HSE predicts that single hydrogen atom at an oxygen vacancy site in amorphous In-Ga-Zn oxide, cation ratio In:Ga:Zn = 3:2:1 (mean over 4 sites with 2 In + 1 Ga + 1 Zn around the site) (remark: a learned potential made the glass; not checked against measurements; leaves out levels buried in the valence band; some of its traps are shallow in r2SCAN, and may ionise in a larger cell) has an occupied Kohn–Sham defect level relative to the CBM, q = -1 of -0.70 eV. HSE predicts that V_O–H complex with a single H in low-density a-InGaZnO4 (density 4.75 g/cm³) (mean over 3 sites with 1 In + 1 Ga + 1 Zn around the site) (remark: a learned potential made the glass; not checked against measurements; leaves out levels buried in the valence band; some of its traps are shallow in r2SCAN, and may ionise in a larger cell) has an occupied Kohn–Sham defect level relative to the CBM, q = -1 of -0.75 eV. HISS predicts that an O vacancy in amorphous In-Zn oxide (In:Zn = 1:1) (mean over sites) (remark: a learned potential made the glass; leaves out levels buried in the valence band, so may be too shallow; some of its traps are shallow in r2SCAN, and may ionise in a larger cell) has an occupied Kohn–Sham defect level relative to the CBM, q = 0 of -1.38 eV.